NaAlSe2 (I-42d); HSE06 hybrid DFT; computed band gap 3.7 eV
NbGe (P213); r2SCAN meta-GGA; computed band gap 0.0 eV
Cs2TiTe3 (Cmcm); HSE06 hybrid DFT; computed band gap 1.2 eV
Cu2MoO4 (P4/nbm); HSE06 hybrid DFT; computed band gap 3.3 eV
Ag3VTe4 (P-43m); DD-r²SCANH with spin-orbit coupling; computed band gap 1.3 eV
Y3Cu6Sn5 (Immm); r2SCAN meta-GGA; computed band gap 0.0 eV
Ba2BiInS5 (Cmc21); HSE06 hybrid DFT; computed band gap 2.3 eV; vs measured: band gap 1.55 eV
K3LiSi4 (P213); HSE06 hybrid DFT; computed band gap 2.2 eV